amorphous SiO2 with a surface OH density of 4.1 nm⁻², etch step (*O)2Si(OH)2 + HCOOH(g) → (*O)Si(OCHO)(OH)2 + *OH (HCOOH breaking the Si-O back bond; once the site has reacted with 1 H2O), initial d(Si-O) = 1.61, 1.63, 1.63, 1.63 Å at the reacting Si, 1.63 Å bond broken, cell area 1.45 nm²
functional: r²SCAN+rVV10
remark: one patch of a glass that a learned potential made; one site of one small amorphous model; the surface is metastable, as it has a lower form; so low a frequency is only rough
lower bound on the transition state's imaginary frequency: 77 cm-1